First-principles data

Within LDA+U+SOC, the point defect Fe_Ge in alpha-germanium telluride (12.5% Fe) is found to have a net spin moment of the cell of 4.001 μB, a largest spin moment on one atom of 3.601 μB and a largest orbital moment on one atom, in size of 0.472 μB. ZnNiBe₆(112̄0) in R3̄m, rhombohedral (7.3 Å film) was studied in r2SCAN meta-GGA, where its density of states within about 0.2 eV of the Fermi level equals 0.255 states/eV per atom. Sb substituting for Po (6-fold site) in RaPo3 in P4/mbm (1 in 24) was studied in DFT (PBEsol) (remark: doubtful), where its substitution energy equals 0.85 eV. Within PBE0-1/3, LuAlB2O6 in R-3 is found to have a calculated widest gap near the Fermi level of 9.475 eV and a calculated gap between filled and empty levels of 9.475 eV. yttrium orthoaluminate(110) in Pmc2₁, orthorhombic (11.8 Å film) was studied in HSE06 hybrid DFT, where its calculated smallest direct gap equals 5.372 eV. Bi substituting for Sn (site 1 of 2) in Ba4Sn3O10 in I4/mmm (1 in 6) was studied in optPBE-vdW (remark: doubtful), where its calculated widest gap near the Fermi level equals 0.655 eV. Within r2SCAN meta-GGA, the point defect Ga_Be (site 1 of 2) in SnBe₂SiP₄ in I4̄, tetragonal (1 in 10) is found to have a calculated widest gap near the Fermi level of 1.105 eV and a calculated gap between filled and empty levels of 0.000 eV. Within HSE12s+SOC, AlGa₂In₂As₅(100) in I4̄m2, tetragonal (4.1 Å film) is found to have a calculated smallest direct gap of 2.051 eV. Co₂CaP₂(100) in P4/nmm, tetragonal (11.5 Å film) was studied in HISS (remark: doubtful: it includes the strain energy of another functional's geometry), where its surface energy equals 1.19 J/m2. Within r2SCAN meta-GGA, the point defect Hf_Nb in RhNb in P4/mmm, tetragonal (1 in 16) is found to have a lattice constant a of 2.869 Å, a lattice constant c of 3.823 Å, a mean distance from the doped site to its 12 nearest neighbours of 2.851 Å and a change in volume per atom of 0.646 %. Within DFT (PBEsol), a (110) film of Ru2Co2NiSi10 (about 9 Å thick (on the ordered crystal's own axes), with Ir for the outermost Co) is found to have a density of states within about 0.2 eV of the Fermi level of 0.342 states/eV per atom. CuAgCs₂O₄ in Amm2, orthorhombic was studied in SevenNet-0 (machine-learned potential), where its formation energy equals -0.87 eV/atom. HfPtSe3Te in Pm was studied in rev-vdW-DF2, where its volume equals 24.4 Å³/atom. Within v2-sregTM, TaCrC₂(110) in P4/mmm, tetragonal (8.6 Å film) is found to have a density of states within about 0.2 eV of the Fermi level of 0.568 states/eV per atom, a spin polarisation near the Fermi level of 55.11 % and a largest spin moment on one atom of 2.167 μB. CoBaSeSO₈ in Cm, monoclinic was studied in HSE06 hybrid DFT, where its onset of strong absorption (10 per μm) equals 7.058 eV, its reflectance at 589 nm equals 5.814 %, its refractive index at 589 nm equals 1.635, its extinction coefficient at 589 nm equals 0.000, its refractive index at 193 nm equals 1.792 and its extinction coefficient at 193 nm equals 0.017. Within GW (G0W0 from HSE06), In₂SrP₂ in C2/m, monoclinic is found to have a calculated band gap of 1.04 eV. SnAg₂RaS₄(010) in I222, orthorhombic (14.5 Å film) was studied in DFT (PBEsol), where its ionization energy equals 5.11 eV. Within DFT (PBEsol), Sn₅AlMn₆Zr in P6̄m2, hexagonal is found to have a density of states within about 0.4 eV of the Fermi level of 0.627 states/eV per atom, a spin polarisation near the Fermi level of 7.85 % and a largest spin moment on one atom of 2.174 μB. The point defect Cl_O (site 3 of 3) in Ru₂O₅ in C2/c, monoclinic (1 in 20) was studied in HSE06 hybrid DFT, where its density of states within about 0.4 eV of the Fermi level equals 0.306 states/eV per atom. Experimentally, Bi2Te3 (R-3m) has a band gap of 0.14 eV (298 K, indirect). Within HISS, rhombohedral bismuth telluride in R3̄m, rhombohedral is found to have a calculated widest gap near the Fermi level of 1.063 eV and a calculated gap between filled and empty levels of 1.063 eV. A (100) film of LaPdGaAl2 (about 9 Å thick ({100} on the underlying tetragonal axes), with Tl for the outermost Al) was studied in BEEF-vdW, where its density of states within about 0.2 eV of the Fermi level equals 0.648 states/eV per atom. Within r2SCAN meta-GGA, RhLaPF(100) in P4/nmm, tetragonal (9.7 Å film) is found to have a density of states within about 0.2 eV of the Fermi level of 0.278 states/eV per atom. AgAu in P3̄m1, trigonal was studied in r2SCAN+rVV10+SOC, where its density of states within about 0.2 eV of the Fermi level equals 0.280 states/eV per atom and its mean Fermi velocity equals 12.89 10⁵ m/s. Within SevenNet-0 (machine-learned potential), Ga₄Mn₃YO₁₂ in Im3̄, cubic (remark: not the ground state) is found to have a shear modulus (Hill average) of 82.80 GPa, a Young's modulus (Hill average) of 215.2 GPa, an elastic constant C11 of 280.7 GPa, an elastic constant C12 of 128.3 GPa, an elastic constant C44 of 87.52 GPa and a highest zone-centre vibration of the computed cell of 598.1 cm⁻¹.